Compound, Space group, Theory, Result
Na2PdTe2, "Immm, orthorhombic", r2SCAN+rVV10, calculated band-gap energy 0.1 eV
Rb2PtTe2, "Immm, orthorhombic", DFT (PBE), E_form -0.8 eV atom⁻¹
KY2CuS4, "Cmcm, orthorhombic", r2SCAN+rVV10, E_form -1.9 eV atom⁻¹
Cs2PbAc2S5, "R3m, rhombohedral", HSE06 hybrid DFT, calculated direct band gap 2.37 eV
LaSnF7, "Pmmn, orthorhombic", r2SCAN+rVV10, mass density 5.26 g/cc; energy above the convex hull of competing phases 45 meV atom⁻¹; E_coh per atom 5.04 eV atom⁻¹
BiMnO(AsO4), "P-1, triclinic", a test of r2SCAN+U's magnetic order (no splitting calculated), average altermagnetic splitting ⟨ΔE⟩ from HSE06 0.000 eV
TiF2, "Amm2, orthorhombic", r2SCAN+U, calculated band-gap energy 1.8 eV
TlOs(PO4)2, "P-3, trigonal", HSE06 hybrid DFT, total magnetic moment per atom 0.0 Bohr magnetons per atom